compound	symmetry	case	theory	net spin moment [μ_B/atom]	expt.
L12 Fe3Pt	Pm-3m	+1% biaxial strain in the (111) plane, other dimensions held	OFR2	2.18	unstrained Fe3Pt (Cu3Au (L1_2) type, ordered, Pm-3m): saturation moment per atom = 2.2 μB (extrapolated to 0 K, magnetization)
tetragonal Mn5Fe2Ni3	P4/mmm	-	HSE	2.10	-